formula  space group  functional  electron effective mass along [010] [m_e]  electron effective mass along a direction 3° from [100] [m_e]
C14H15BrN2O  P21, #4  r2SCAN+rVV10  2.3  35